{"compound": "K3BaPu2O9", "space_group": "Cm", "method": "DFT (r2SCAN)", "net magnetization [T]": 0.046}
{"compound": "TiRuRhSn", "space_group": "F-43m", "method": "DFT (r2SCAN)", "d_NN(Ru–Sn) [Å]": 2.72, "d_NN(Ti–Rh) [Å]": 2.72, "d_NN(Ti–Ru) [Å]": 2.72}